Computed values

With HISS, we obtain for Al_In near the a-HfO₂/a-In₂O₃ interface (0.3 Å from interface 1 on the amorphous In₂O₃ side) (remark: one site in one model; shallow levels aren't counted) a thermodynamically stable charge state for all Fermi levels in the gap of amorphous In₂O₃ of 0.00 e.